DFT results

At the r2SCAN+D3(BJ) level, zincblende MgSe (F-43m) (-1.2% biaxial strain in the (111) plane) shows a static permittivity of 6.5. At the r2SCAN+D3(BJ) level, Cl3 Ga1 (P-1) (at 1.5 GPa) shows a lattice constant b of 6.246 Å, a lattice constant c of 6.332 Å, a density of 3.005 g/cm³ and a change in volume of -15.95 %. Measurements on Cl3 Ga1 (triclinic, P-1) at ambient pressure find a density of 2.47 g/cm³. At the OFR2 level, Ag1 Ca2 Ga1 (Fm-3m) shows an energy of formation of -0.34 eV/atom. At the GFN1-xTB (tight binding) level, Al5P2As2Sb (R3m) (remark: without LO-TO splitting) shows a top optical phonon of 457 cm-1. According to PBEsol, C1 Ge3 Pb4 (P-4m2) (+3% biaxial strain in the (001) plane) has a lowest optical phonon at the zone centre (negative if imaginary) of 25.10 cm⁻¹. According to r2SCAN, O4 Si1 Zr1 (P63mc) has a computed smallest direct gap of 5.456 eV. At the PET-MAD-S 1.6 (machine-learned potential) level, Au2 B2 S1 Se1 Te2 (C2) shows a volume of 20.6 Å³/atom. At the r2SCAN level, Mo3 N4 Ta1 (P-3m1) shows an energy of formation of -0.63 eV/atom. At the r2SCAN level, Ge1 Ni1 Pd1 (P4/nmm) (-1.5% biaxial strain in the (110) plane) shows a computed band gap of 0.00 eV. At the r2SCAN+D4 level, Bi1 Mg2 P1 Rb2 (P4mm) shows a mean electron mass of 0.15 m_e. At the r2SCAN level, LiVO2 (P63/mmc) shows a computed smallest direct gap of 1.372 eV. At the MACE-MPA-0 (machine-learned potential) level, As1 Ga3 In1 N3 (P3m1) shows an energy of formation of -0.25 eV/atom. According to rev-vdW-DF2, Ti2IrAl5 (C222) (remark: doubtful: it includes the strain energy of another functional's geometry) has an energy of formation of -0.47 eV/atom. According to optB86b-vdW, Nb1 S2 (R-3m) has a density of states within about 0.2 eV of the Fermi level of 0.597 states/eV per atom and a mean Fermi velocity of 4.353 10⁵ m/s. According to M08-SO, Cs1 H2 K4 Rb1 Te2 (I4/mmm) (-4.5% uniaxial strain along [110]) has a computed band gap of 4.61 eV. According to PBEsol, SrLa2Au (P4mm) has a lowest optical phonon at the zone centre (negative if imaginary) of 51.63 cm⁻¹. At the r2SCAN level, CuInSiS4 (I-4) (+1% biaxial strain in the (001) plane) shows a volume of 22.0 Å³/atom. At the HSE06 level, Cd2 Hg1 S4 Zn1 (Cm) shows a computed smallest direct gap of 1.727 eV. At the GAM level, Ni2 O4 Pd1 (Cmmm) (remark: not the ground state) shows a volume of 11.5 Å³/atom. At the HSE06 level, Nb1 Si1 (Pnma) shows a volume of 15.2 Å³/atom. According to PBEsol, Au1 Ti7 (P4/mmm) (remark: without LO-TO splitting) has a top optical phonon of 244 cm-1. At the PBEsol level, In1 Mg1 Ni1 Sc2 (Cmcm) shows an energy of formation of -0.36 eV/atom. According to r2SCAN, Ca2CrSbO6 (C2/m) has a transverse speed of sound in a polycrystal of 4.174 km/s and an elastic Debye temperature of 613.6 K. According to OFR2, Ta2TiWC3 (R3m) has a density of states within about 0.2 eV of the Fermi level of 0.485 states/eV per atom. At the PBEsol level, NiCd3O4 (Pmmm) shows a volume of 11.9 Å³/atom. At the r2SCAN level, C1 Hf4 N3 (P-3m1) (on the lattice of Nb4CN3) shows a resistivity from phonons at 300 K (in the basal plane) of 23.77 μΩ cm, a resistivity from phonons at 300 K (along c) of 11.88 μΩ cm, an electron-phonon coupling constant λ of 0.439 and an electrons' mean free path at 300 K of 7.860 nm. At the evGW0@r2SCAN level, Ge1 Na1 Sb1 (P63mc) (+1% biaxial strain in the (0001) plane) shows a computed smallest direct gap of 0.841 eV. At the PBEsol level, MnPtBr6 (R-3) shows an elastic constant C33 of 65.48 GPa, an elastic constant C44 of 24.37 GPa, a highest zone-centre vibration of the computed cell of 211.9 cm⁻¹, a Poisson's ratio (Hill average) of 0.256, a longitudinal speed of sound in a polycrystal of 3.027 km/s and a transverse speed of sound in a polycrystal of 1.733 km/s. At the PBE0-1/3 level, As1 Ba2 F2 Sb1 Zn2 (P4mm) shows a computed smallest direct gap of 1.690 eV. According to HSE06, Pb2 S2 Sn1 Te1 (P-3m1) (+1.2% uniaxial strain along [0001]) has a volume of 28.4 Å³/atom. At the PBEsol level, ordered Ba0.5Ca0.5Mg (P4/mmm) (on the lattice of BaSrMg2) (remark: without LO-TO splitting) shows a top optical phonon of 163 cm-1. At the PBEsol level, Ag2 O4 Se1 (Fddd) (remark: without LO-TO splitting) shows a top optical phonon of 798 cm-1.